Simulation summary

| formula | system | method | remark | transition-state energy relative to the separated reactants [eV] | E_a from the adsorbed state [eV] | transition-state energy difference between the inhibited and uninhibited surfaces (inhibited − uninhibited, each at its best site) [eV] | reaction energy to the adsorbed products, relative to the separated reactants [eV] |
|---|---|---|---|---|---|---|---|
| methylated amorphous SiO2 with 2.8 × 10¹⁴ Si-CH3/cm² and 1.4 × 10¹⁴ OH/cm² (SiOCH model) | reaction C-H* + RuO4 → C-(RuO4·H)* at a full inhibitor layer of methanesulfonic acid (bound by MeSO3H + OH* → CH3SO3* + H2O; 0.7 per nm²), 1.45 nm² cell | HSE06-D3(BJ)//r2SCAN+rVV10 | not checked against measurements; one patch of a glass that a learned potential made; the slab may have a lower form | 0.66 | 1.29 | 0.07 | -1.54 |